Computed values

CuPCl in R-3m by r²SCAN+rVV10 => electron mass (in the ab plane) 0.24 m_e, electron mass (along c) 23 m_e
Ba4OBr6 in P63mc by r²SCAN+rVV10 => electrons per atom (filled shells, Ba 5p) 6.0, band centre from the valence band top (filled shells, Ba 5p) -11.00 eV, electrons per atom (filled shells, O 2p) 5.5, band centre from the valence band top (filled shells, O 2p) -0.22 eV, electrons per atom (filled shells, Br 4p) 5.8, band centre from the valence band top (filled shells, Br 4p) -1.46 eV